First-principles data

Compound	Space group	Method	Result	measured
Na2P3	#69	HSE06	calculated least direct gap 0.90 eV	-
MgCd2WO6	#146	HSEsol	calculated least direct gap 3.82 eV; density 7.37 g/cm³; energy above competing phases 43 meV/atom	-
NaCaAs	#216	HSE06	calculated least direct gap 2.34 eV; density 2.75 g/cm³	-
FeWO4Cl	#129	r²SCAN+rVV10	calculated least direct gap 1.89 eV	-
Ra4AcSbPo4	#87	r²SCAN+rVV10	calculated least direct gap 1.31 eV	-
CsLi2Bi	Pmmn	HSEsol	calculated least direct gap 0.90 eV; density 4.57 g/cm³; energy above competing phases -19 meV/atom	-
CdZnTe2	I-42d	HSE06	calculated least direct gap 1.79 eV	-
Ac2MgTiO6	#12	r²SCAN	calculated least direct gap 3.81 eV	-
Cu3VTe2Se2	#35	HSE06	calculated least direct gap 1.56 eV	-
tetragonal AgI	P4/nmm	HSE06	calculated least direct gap 2.38 eV	AgI (wurtzite, P63mc): band gap = 2.8 eV (300 K)
Li8Sb2O9	#2	HSE06	calculated least direct gap 4.99 eV	-
Cs3LaF6	#148	HSE06	calculated least direct gap 7.74 eV	-
PdSiBr8	#2	HSE06	calculated least direct gap 1.60 eV	-
Cs2CdGeI6	#6	HSE06	calculated least direct gap 2.05 eV	-
Fe2CrVO6	#146	r²SCAN	calculated least direct gap 0.28 eV	-
CuCrF6	#148	r²SCAN+U	calculated least direct gap 0.66 eV	-
CaHgHf2O6	#31	r²SCANh	calculated least direct gap 3.12 eV; calculated band gap with spin-orbit coupling 3.10 eV; density 9.02 g/cm³; energy above competing phases 46 meV/atom	-
Be2ScF7	#71	r²SCAN	calculated least direct gap 7.45 eV	-
CsCu2AuTe2	C2/m	HSE06	calculated least direct gap 1.01 eV	-
PbGeF6	#166	r²SCANh	calculated least direct gap 7.43 eV; density 6.43 g/cm³	-
TlAlCrF7	#2	HSE06	calculated least direct gap 4.86 eV	-
TlLuS2	#166	HSE06+D3	calculated least direct gap 3.19 eV; density 7.65 g/cm³; energy above competing phases -41 meV/atom	-
CuNiF6	#2	HSE06	calculated least direct gap 2.12 eV; density 4.40 g/cm³	-
coesite-type BeF2	C2/c	HSE06	calculated least direct gap 10.89 eV; density 2.50 g/cm³; energy above competing phases 14 meV/atom	BeF2 (amorphous): density = 1.986 g/cm³ (298 K)
CsBaTaO4	#62	HSEsol	calculated least direct gap 3.55 eV; calculated band gap with spin-orbit coupling 3.51 eV; density 7.33 g/cm³; energy above competing phases 67 meV/atom	-
CsLuCdS3	#63	HSE06	calculated least direct gap 3.76 eV	-
tetragonal WO3	P4/ncc	HSE06	calculated least direct gap 2.38 eV	WO3 (P21/c): smallest direct gap = 3.5 eV (direct optical gap, photoelectrochemical)
MgInPTe	#9	HSEsol	calculated least direct gap 2.19 eV; density 4.29 g/cm³	-
AcTeF	#129	HSE06	calculated least direct gap 1.85 eV	-
La3O4I	#123	HSE06	calculated least direct gap 3.97 eV	-
TiVO3	#161	r²SCAN+U+rVV10	calculated least direct gap 1.12 eV	-
LiAl(CN2)2	Pnnm	r²SCAN	calculated least direct gap 4.03 eV	-